{"formula": "tantalum(IV) selenide (TaSe2)", "sg": "P6_3/mmc, hexagonal", "case": "isolated sheet, 3L", "xc": "DFT (LDA)", "cleavage energy [J m-2]": 0.24}
{"formula": "ordered W0.5Mo0.5S2", "sg": "Cm, monoclinic", "case": "isolated sheet, 2L", "xc": "PBE+D3(BJ)", "cleavage energy [J m-2]": 0.56}
{"formula": "LiSbO2", "sg": "P4mm, tetragonal", "case": "isolated sheet, 2L", "xc": "DFT (LDA)", "cleavage energy [J m-2]": 0.39}
{"formula": "CuSnO2", "sg": "P4mm", "case": "sheet, 1 layer", "xc": "PBE+D3(BJ)", "remark": "doubtful: the k-mesh, or the interpolation on it, may be too coarse", "cleavage energy [J m-2]": 0.39}